First-principles data

DFT (r2SCAN) predicts that hexagonal CPbZr2 in P63/mmc, no. 194 has an energy width of the hyperbolic regime of 0.00 eV, a C* of 4, a lightness in CIE L*a*b* colour space of 77, a CIE a* of -3, a yellowness (b*) of 3 and a lowest plasma energy E_p over electric-field directions of 2.97 eV. DFT (r2SCAN) predicts that orthorhombic B2Ru2Y in Fddd, no. 70 has an energy width of the hyperbolic regime of 0.00 eV, a C* of 5, a lightness in CIE L*a*b* colour space of 77, a CIE a* of -1, a yellowness (b*) of 5 and a lowest plasma energy E_p over electric-field directions of 1.70 eV.